Simulation summary

Compound	Symmetry	Case	Functional	Result
ordered GaTe0.25Se0.375S0.375	P1, #1	-	r2SCAN+D3(BJ)	lattice constant a 3.778 Å; length of lattice vector b 6.531 Å; c 16.44 Å
InGa5Al2N8	P-4m2	Si substituting for N (next to 1 Al and 3 Ga), 1 in 16	HSE06	lattice constant a 6.511 Å; c 4.583 Å; average bond length at the dopant site (4 nearest neighbors) 2.286 Å; ΔV_atom/V_atom 4.912 %